{"compound": "K2NiO2", "system": "(110) film, about 11 Å thick, with Co for the outermost Ni", "method": "N12-SX", "ionization potential [eV]": 4.85}
{"compound": "HfZrFe4", "space_group": "F-43m", "method": "LDA", "density of states within about 0.4 eV of the Fermi level [states/eV per atom]": 1.045, "spin polarisation near the Fermi level [%]": -16.58, "largest spin moment on one atom [μB]": 1.717}
{"compound": "B2 NiAl", "space_group": "Pm-3m", "system": "point defect Pt_Al, 1 out of 16", "method": "r2SCAN", "substitution energy [eV]": 0.69}
{"compound": "LiCa4B3N6", "space_group": "Im-3m", "method": "rMGGAC", "calculated widest gap near the Fermi level [eV]": 3.367, "calculated gap between filled and empty levels [eV]": 3.367}
{"compound": "molybdenum platinum silicide (MoPt₂Si₃)", "space_group": "Pmc2₁", "system": "neutral point defect Moᵢ, supercell size: 24 atoms", "method": "r2SCAN", "density of states within about 0.4 eV of the Fermi level [states/eV per atom]": 0.280}
{"compound": "Cu-Sn compound Cu₇Sn", "space_group": "Fm-3m", "system": "point defect Sb_Sn, 1 out of 4", "method": "r2SCAN", "remark": "doubtful", "substitution energy [eV]": 0.22}
{"compound": "indium gallium aluminum arsenide (In₃Ga₂AlAs₆)", "space_group": "Pmm2", "system": "point defect Zn_Ga, 1 out of 4", "method": "r2SCAN", "lattice constant a [Å]": 4.150, "lattice constant b [Å]": 12.38, "lattice constant c [Å]": 5.941, "mean distance from the doped site to its 4 nearest neighbours [Å]": 2.465, "change in volume per atom [%]": -0.239}
{"compound": "Co3Ga2SnGe", "space_group": "C2/c", "method": "r2SCAN", "formation energy [eV/atom]": -0.04}
{"compound": "calcium magnesium vanadium oxide (CaMgV₄O₁₀)", "space_group": "Amm2", "method": "HSE06", "remark": "doubtful: the cell and its end members may not have kept one structure", "energy of mixing from MgV2O5 and CaV2O5 in the Cmcm structure [meV/atom]": 14.81}
{"compound": "Mg2PdAu8", "space_group": "C2/m", "system": "(110) surface, 3.9 Å film", "method": "r2SCAN", "remark": "doubtful: the cells may differ in a second way, such as a distortion that only some of them made, so their differences needn't come from the stated change", "mean distance to the nearest neighbour [Å]": 2.670, "distance between the film's outermost nuclei [Å]": 2.606, "shortest distance between two atoms [Å]": 2.649}
{"compound": "YCuAl2", "space_group": "C2/m", "system": "Ta substituting for Y (20-fold site), 1 in 9", "method": "r2SCAN", "density of states within about 0.4 eV of the Fermi level [states/eV per atom]": 0.465}
{"compound": "Au-Ag compound Au₅Ag₄", "space_group": "I4/mmm", "system": "(100)-oriented surface, film 4.3 angstroms in thickness", "method": "r2SCAN+D4", "remark": "doubtful", "work function [eV]": 4.87}